We ran DFT (LDA) on Tl₂MgBr₂Cl₂ [I4/mmm, No. 139] and found that its volume is 26.7 Å³/atom.

We ran r2SCAN+rVV10 on HfZrSnTe6 [P3m1] and found that its volume is 31.8 Å³/atom.